LaCu₁₂Zn₅AlGe₅Se₂₄ in C2, #5 / HSE06 / computed band gap 0.7 eV
NaSrBiO3 in P21/c / HSE06 / computed band gap 3.7 eV